First-principles data

Task: estimate the r2SCAN meta-GGA result for Zr diffusion along the Σ5 (210)[001] symmetric tilt grain boundary in fcc Al (remark: this method missed its lab check; may depend on the cell's width).
Answer: migration barrier of the Zr interstitial or interstitialcy (along [1-20]) 1.64 eV